Simulation summary

Compound	Symmetry	Case	Functional	Calculated smallest direct gap [eV]
ordered In0.5Al0.5Cl3	#5	free-standing 2D crystal, 3 ML	HISS	6.119
MgCuInTe3	Cm	-	HSE03	1.222